Calculations on monoclinic Co2NiPtSi4 [Pm] (under biaxial strain of -3% in the (001) plane, other dimensions fixed) with MACE-MPA-0 (machine-learned potential) yield a strain energy of 33.73 meV/atom and an average in-plane stress (tensile positive) of -15.49 GPa. Calculations on coesite (SiO2) [C2/c] (-4.5% biaxial strain in the (001) plane) with PBEsol yield a strain energy of 30.21 meV/atom and an average in-plane stress (tensile positive) of -9.862 GPa. With AM05, we obtain for trigonal Au2BiO4Sc [P-3m1] (-1.5% biaxial strain parallel to (0001)) a strain energy of 2.800 meV/atom and an average in-plane stress (tensile positive) of -1.903 GPa. Calculations on rhombohedral Ga3InO6 [R3] (uniaxial [0001] strain of +1.2%) with PET-OMAD-S (machine-learned potential) yield a strain energy of 1.139 meV/atom and a uniaxial stress (tension positive) of 2.782 GPa. With PET-OMAD-S (machine-learned potential), we obtain for NaLiNb2O6 [R3] (+1% biaxial strain in the (10-10) plane) a strain energy of 1.412 meV/atom and an average in-plane stress (tensile positive) of 1.960 GPa. Calculations on rock salt CTa [Fm-3m] (uniaxially strained by +1.5% along [111], zero transverse strain) with PET-OMAD-S (machine-learned potential) yield a strain energy of 3.254 meV/atom and a uniaxial stress (tension positive) of 6.425 GPa. Calculations on trigonal N3Sc2Y [P-3m1] (-1% biaxial strain parallel to (10-10)) with CHGNet 0.3.0 (machine-learned potential) yield a strain energy of 2.157 meV/atom and an average in-plane stress (tensile positive) of -2.881 GPa. With PBE, we obtain for Te2V2O9 [Fdd2] (+2% biaxial strain in the (001) plane, other dimensions held) a strain energy of 1.232 meV/atom and an average in-plane stress (tensile positive) of 1.029 GPa. With GFN1-xTB (tight binding), we obtain for trigonal AuCu5I6 [P3m1] (+2% biaxial strain parallel to (11-20)) a strain energy of 5.670 meV/atom and an average in-plane stress (tensile positive) of 1.486 GPa. Calculations on rhombohedral GaInSeTe [R3m] (-3% biaxial strain parallel to (0001)) with PBE+D3(BJ) yield a strain energy of 14.61 meV/atom and an average in-plane stress (tensile positive) of -2.729 GPa. Calculations on MoSeTe [P-6m2] (+0.75% biaxial strain in the (0001) plane) with LDA yield a strain energy of 1.520 meV/atom and an average in-plane stress (tensile positive) of 1.442 GPa. Calculations on tetragonal AlO4P [I-4] (uniaxial [110] strain of +1.2%) with MACE-MPA-0 (machine-learned potential) yield a strain energy of 0.320 meV/atom and a uniaxial stress (tension positive) of 0.529 GPa. Calculations on zinc blende GaN (uniaxially strained by +3% along [111], zero transverse strain) with PET-MAD-S 1.6 (machine-learned potential) yield a strain energy of 12.37 meV/atom and a uniaxial stress (tension positive) of 11.33 GPa. With EAM (force field), we obtain for tetragonal CoCu2Ti [P4mm] (+1.5% biaxial strain parallel to (001)) (remark: doubtful: it relaxed to a cell whose proportions differ from the given one's by over 8%) a strain energy of 1.263 meV/atom and an average in-plane stress (tensile positive) of 1.043 GPa. Calculations on marcasite-type FeP2 [Pnnm] (+1.5% biaxial strain in the (001) plane) with LDA yield a strain energy of 9.070 meV/atom and an average in-plane stress (tensile positive) of 8.011 GPa. Calculations on rutile O2Sn [P42/mnm] (+3% biaxial strain parallel to (001)) with rigid-ion Morse (force field) yield a strain energy of 25.72 meV/atom and an average in-plane stress (tensile positive) of 10.94 GPa.